Computed values

calcite-type GaBO3, neutral B vacancy, 40-atom supercell, referenced to the pure elements
functional: MACE-MPA-0 (machine-learned potential)
E_form: 10.3 eV

MgCu2O4 [C2/c], neutral Mg vacancy, 28-atom cell, from the pure elements
functional: PET-OMat-S (machine-learned potential)
E_form: 8.2 eV

RuCuAg [I4mm], neutral C interstitial, 27-atom cell, from the pure elements
functional: PET-OMat-S (machine-learned potential)
E_form: 3.5 eV

ilmenite-type ZnGeO3 [R-3], neutral Ge vacancy, 40-atom cell, from the pure elements
functional: DFT-PBEsol
E_form: 10.4 eV

MgZnSiO4 [No. 74], neutral Zn vacancy, 28-atom supercell, referenced to the pure elements
functional: SevenNet-0 (machine-learned potential)
E_form: 4.3 eV

BiVO4 [Pbcn], neutral Bi-on-V antisite, 48-atom cell, from the pure elements
functional: DFT-r2SCAN
remark: doubtful: it includes the strain energy of another functional's geometry
E_form: 7.1 eV

MoReS2Te2 [No. 44], neutral Re self-interstitial, 24-atom supercell, referenced to the pure elements
functional: r2SCAN+SOC
remark: doubtful: it includes the strain energy of another functional's geometry
E_form: 3.6 eV

HfSSe [No. 156], neutral Cu interstitial, 27-atom supercell, referenced to the pure elements
functional: PBE+D3(BJ)
E_form: 0.5 eV

SiGe5N8 [No. 6], neutral Cu interstitial, 28-atom supercell, referenced to the pure elements
functional: DFT (LDA)
remark: doubtful: it includes the strain energy of another functional's geometry
E_form: 3.5 eV

Ta2Si [No. 140], neutral Ta vacancy, supercell size: 24 atoms, chemical potential limit: Ta-rich
functional: revPBE
remark: doubtful: it includes the strain energy of another functional's geometry
E_form: 3.1 eV

C15b Laves phase MgCu4Sn, neutral Sn vacancy, 24-atom supercell, referenced to the pure elements
functional: DFT-PBEsol
E_form: 2.3 eV

Mo4S3Se5 [No. 156], neutral S vacancy (site 1 of 3), 36-atom supercell, referenced to the pure elements
functional: rev-vdW-DF2
E_form: 3.4 eV

Pb4SnTe5 [No. 12], neutral Sn on the Pb site (site 1 of 2), 30-atom supercell, referenced to the pure elements
functional: rSCAN
remark: doubtful: it includes the strain energy of another functional's geometry
E_form: 0.5 eV

InGa2Al3N6 [No. 8], neutral N vacancy (site 3 of 6), 24-atom supercell, referenced to the pure elements
functional: DFT-PBE
E_form: 4.0 eV

TiCoSi [P31m], neutral Co vacancy, 27-atom cell, from the pure elements
functional: WC
remark: doubtful: it includes the strain energy of another functional's geometry
E_form: 2.7 eV

AlInO3 [No. 161], neutral Al vacancy, 40-atom supercell, referenced to the pure elements
functional: PBE+D3(BJ)
remark: doubtful: it includes the strain energy of another functional's geometry
E_form: 12.3 eV

SnSiGe2 [No. 115], neutral Si vacancy, 32-atom supercell, referenced to the pure elements
functional: DFT-PBEsol
E_form: 2.1 eV

ZnCd3Se4 [No. 215], neutral H interstitial, 32-atom supercell, referenced to the pure elements
functional: DFT-r2SCAN
E_form: 2.1 eV

Sb4AsTe4Br, neutral Sb vacancy (site 4 of 4) in a sheet, 20-atom supercell, referenced to the pure elements
functional: PET-OMat-S+D3(BJ) (machine-learned potential)
E_form: 1.0 eV

In3GaTeSe3 [No. 156], neutral Ga self-interstitial, 32-atom supercell, referenced to the pure elements
functional: PBEsol+D3(BJ)
remark: doubtful: it includes the strain energy of another functional's geometry
E_form: 0.9 eV

In3AlPAs3 [No. 156], neutral In vacancy (site 1 of 3), 32-atom supercell, referenced to the pure elements
functional: DFT-PBEsol
remark: doubtful
E_form: 3.0 eV

SrTiNi2Sb2 [No. 160], neutral Ni on the Sb site (4-fold site), 24-atom supercell, referenced to the pure elements
functional: vdW-DF-cx
remark: doubtful: it includes the strain energy of another functional's geometry
E_form: 2.9 eV

AuBe [P213], neutral B interstitial, 32-atom cell, Be-rich
functional: DFT-PBEsol
remark: doubtful
E_form: 1.7 eV

Bi2In2As3Br3, neutral Br vacancy (site 3 of 3) in a sheet, 20-atom supercell, referenced to the pure elements
functional: DFT (LDA)
remark: doubtful: it includes the strain energy of another functional's geometry
E_form: 1.8 eV